First-principles data

Ti₆SeO₅ (space group P6̄2m)
functional: BEEF-vdW
E_form: -2.02 eV atom⁻¹

ordered In₀.₂Ga₀.₂Al₀.₆P (space group Imm2)
functional: DFT-HSE06
E_form: -0.60 eV atom⁻¹

ScGaAl2N4 (space group P3m1)
functional: WC
remark: doubtful: it includes the strain energy of another functional's geometry
E_form: -1.45 eV atom⁻¹

intermetallic NbAl₄ (space group R3̄m)
functional: MACE-MPA-0 (machine-learned potential)
E_form: -0.07 eV atom⁻¹

cesium potassium ruthenium hydride (Cs₂KRuH₆) (space group Fm3̄m)
functional: DFT-PBEsol
E_form: -0.16 eV atom⁻¹

intermetallic LaSc₂RhZn₂ (space group I4mm)
functional: DFT-r2SCAN
E_form: -0.51 eV atom⁻¹

MgCa₂NAs (space group P4/mmm)
functional: DFT-PBEsol
E_form: -1.04 eV atom⁻¹

yttrium ruthenium phosphide (YRu₆P₄) (space group P6̄m2)
functional: DFT-PBEsol
E_form: -0.83 eV atom⁻¹